Within LDA (VWN), InSb (No. 129) is found to have a D(E) averaged from about 0.4 eV below to about 0.4 eV above E_F of 0.362 states/eV per atom. CoGe (No. 62) was studied in HISS, where its D(E) averaged from about 0.4 eV below to about 0.4 eV above E_F equals 0.420 states/eV per atom. Ti2Pt3 (No. 63) was studied in r2SCAN, where its D(E) averaged from about 0.4 eV below to about 0.4 eV above E_F equals 0.602 states/eV per atom. Within TPSS, Zr6GeBi2 (No. 174) is found to have a D(E) averaged from about 0.4 eV below to about 0.4 eV above E_F of 0.707 states/eV per atom. PdPtIn3Ga (No. 28) ((2,2) superlattice) was studied in PBEsol (remark: doubtful), where its D(E) averaged from about 0.4 eV below to about 0.4 eV above E_F equals 0.377 states/eV per atom. Within PBEsol, Ba2CrWNi2As4 (No. 21) ((1,1) superlattice) is found to have a D(E) averaged from about 0.4 eV below to about 0.4 eV above E_F of 0.612 states/eV per atom, a spin polarization around the Fermi energy of 13.03 % and a max. atomic spin moment m_s of 2.699 μ_B. Within PBEsol, CaPt2Sb2 (No. 129) is found to have a D(E) averaged from about 0.4 eV below to about 0.4 eV above E_F of 0.459 states/eV per atom. Zr4Ta2BiSb (No. 123) ((2,2) superlattice) was studied in PBEsol, where its D(E) averaged from about 0.4 eV below to about 0.4 eV above E_F equals 0.676 states/eV per atom. MgCdSc4O2 (No. 166) ((1,1) superlattice) was studied in MS-PBEl, where its D(E) averaged from about 0.4 eV below to about 0.4 eV above E_F equals 0.582 states/eV per atom. Within LDA, BaRh3Pb2 (No. 191) is found to have a D(E) averaged from about 0.4 eV below to about 0.4 eV above E_F of 0.524 states/eV per atom. Within HISS, TaNbS4 (P-3m1) (2 + 2 superlattice) is found to have a D(E) averaged from about 0.4 eV below to about 0.4 eV above E_F of 0.564 states/eV per atom. Within r²SCAN+rVV10, Zr4Co4NiPd (No. 47) ((1,1) superlattice) is found to have a D(E) averaged from about 0.4 eV below to about 0.4 eV above E_F of 0.973 states/eV per atom. Nb2C (No. 164) was studied in HSEsol, where its D(E) averaged from about 0.4 eV below to about 0.4 eV above E_F equals 0.267 states/eV per atom. Fe3Co2Ir2Cu (No. 123) ((2,2) superlattice) was studied in LDA, where its D(E) averaged from about 0.4 eV below to about 0.4 eV above E_F equals 1.028 states/eV per atom, its spin polarization around the Fermi energy equals -12.11 % and its max. atomic spin moment m_s equals 2.678 μ_B. Within PBEsol, LaZrMn4 (No. 216) ((1,1) superlattice) is found to have a D(E) averaged from about 0.4 eV below to about 0.4 eV above E_F of 1.214 states/eV per atom, a spin polarization around the Fermi energy of 11.73 %, a max. atomic spin moment m_s of 1.766 μ_B, a MAE (positive for easy axis) of 0.000 meV/atom, a volumetric magnetocrystalline anisotropy K_mc (positive for easy axis, negative for easy plane) of 0.000 MJ/m³ and a m_L (most magnetic element) of -0.010 μ_B. Within vdW-DF2, Ni4CuAgPb2 (No. 11) ((2,2) superlattice) is found to have a D(E) averaged from about 0.4 eV below to about 0.4 eV above E_F of 0.604 states/eV per atom. Ti6InSn (P21/m) (2 + 2 superlattice) was studied in r2SCAN, where its D(E) averaged from about 0.4 eV below to about 0.4 eV above E_F equals 1.014 states/eV per atom. TiAlRu (Pmmm) (1 + 1 superlattice) was studied in MS-PBEl, where its D(E) averaged from about 0.4 eV below to about 0.4 eV above E_F equals 0.696 states/eV per atom. Within HSE06, La2Y2GePTe2 (No. 65) ((3,3) superlattice) is found to have a D(E) averaged from about 0.4 eV below to about 0.4 eV above E_F of 0.245 states/eV per atom. AgCuAuBr4 (No. 82) was studied in WC, where its D(E) averaged from about 0.4 eV below to about 0.4 eV above E_F equals 0.759 states/eV per atom. CuAgAlFeS4 (No. 3) ((2,2) superlattice) was studied in LDA (remark: not the ground state), where its D(E) averaged from about 0.4 eV below to about 0.4 eV above E_F equals 0.504 states/eV per atom, its spin polarization around the Fermi energy equals -12.16 % and its max. atomic spin moment m_s equals 3.087 μ_B. Zr2SnPt (No. 38) ((1,1) superlattice) was studied in HSE06, where its D(E) averaged from about 0.4 eV below to about 0.4 eV above E_F equals 0.745 states/eV per atom. Within PBEsol, BaSrMgZnN (No. 25) ((2,2) superlattice) is found to have a D(E) averaged from about 0.4 eV below to about 0.4 eV above E_F of 0.626 states/eV per atom. FePdNi4 (No. 164) ((2,2) superlattice) was studied in PBEsol (remark: doubtful), where its D(E) averaged from about 0.4 eV below to about 0.4 eV above E_F equals 1.328 states/eV per atom, its spin polarization around the Fermi energy equals -55.94 % and its max. atomic spin moment m_s equals 2.524 μ_B. MoPd2 (No. 139) was studied in HSE06, where its D(E) averaged from about 0.4 eV below to about 0.4 eV above E_F equals 0.567 states/eV per atom, its polycrystalline shear modulus in the Voigt-Reuss-Hill approximation equals 96.61 GPa, its Hill Young's modulus E_H equals 252.6 GPa, its second-order elastic constant C11 equals 410.1 GPa, its second-order elastic constant C12 equals 98.14 GPa and its second-order elastic constant C13 equals 155.9 GPa. Sc2RuCu (No. 225) was studied in v2-sregTM, where its D(E) averaged from about 0.4 eV below to about 0.4 eV above E_F equals 0.542 states/eV per atom. VRu3 (No. 221) was studied in r2SCAN, where its D(E) averaged from about 0.4 eV below to about 0.4 eV above E_F equals 1.098 states/eV per atom. HfTi2N (No. 36) was studied in vdW-DF-C09, where its D(E) averaged from about 0.4 eV below to about 0.4 eV above E_F equals 0.782 states/eV per atom. Within HSE06+D3(BJ), TiSnSe2S2 (No. 8) ((1,1) superlattice) is found to have a D(E) averaged from about 0.4 eV below to about 0.4 eV above E_F of 0.120 states/eV per atom. Ba4Mg3Cd (Im-3m) was studied in r²SCAN+SOC, where its D(E) averaged from about 0.4 eV below to about 0.4 eV above E_F equals 0.910 states/eV per atom. Cr2Co2AlGa (Amm2) (1 + 1 superlattice) was studied in OFR2, where its D(E) averaged from about 0.4 eV below to about 0.4 eV above E_F equals 0.827 states/eV per atom, its spin polarization around the Fermi energy equals 13.20 % and its max. atomic spin moment m_s equals 0.203 μ_B. ScCoBC (No. 25) ((1,1) superlattice) was studied in PBEsol, where its D(E) averaged from about 0.4 eV below to about 0.4 eV above E_F equals 0.560 states/eV per atom, its polycrystalline shear modulus in the Voigt-Reuss-Hill approximation equals 69.44 GPa, its Hill Young's modulus E_H equals 181.9 GPa, its Poisson's ratio from the Hill-averaged bulk and shear moduli equals 0.310, its isotropic aggregate V_P equals 7.168 km s⁻¹ and its polycrystalline transverse sound velocity equals 3.763 km s⁻¹.